- beta-SiC, W_C: DD-RSH-CAM ZPL position for hole capture by a center of charge +1 1.51 eV, relaxation energy for hole capture in charge state +1 0.36 eV, ⟨ħω⟩ (h⁺ capture, initial q = +1) 67 meV, ΔEb (classical, nonradiative hole capture, q = +1) 0.92 eV, luminescence peak if a centre of charge +1 captures a hole radiatively 1.15 eV, photoluminescence linewidth at 300 K for recombination of a valence-band hole with the defect in charge state +1 0.39 eV
- NaAg2 (100) [Fd-3m], top layer Na, then 2 Ag: DFT-r2SCAN vacuum work function 2.8 eV